formula  space group  functional  color coordinate L*  a* value  CIELAB b*  CIELAB chroma C*
TlAuSe  Imma  r²SCAN+rVV10  71  -1  -2  2
SrPd<sub>4</sub>Bi<sub>2</sub>  P4<sub>2</sub>/mnm  r2SCAN  80  3  8  8
BaSrCaAu<sub>2</sub>  C2/m  r2SCAN  86  -5  8  9
Hf<sub>3</sub>NiPd<sub>2</sub>Al<sub>3</sub>  P-62m  r2SCAN  79  0.00  3  3
Ca<sub>5</sub>CuIn<sub>4</sub>  P4/mmm  r2SCAN  80  6  3  7
Zr<sub>5</sub>AgIn<sub>4</sub>  P4/mmm  r2SCAN  74  1  1  2
Ca<sub>2</sub>ZrPd<sub>9</sub>  P4/mmm  r2SCAN  79  -2  2  3
Sc<sub>2</sub>FeCu  Fm-3m  r2SCAN  81  -1  21  21
CaPd4Al6  P-6m2  r2SCAN  85  -1  13  13
Lu<sub>5</sub>Si<sub>3</sub>  P6<sub>3</sub>/mcm  r2SCAN  76  3  0.00  3
Y2GaAlC  P4/mmm  r2SCAN  80  3  2  4
La<sub>4</sub>AgAuN  Cmcm  r2SCAN  77  1  6  6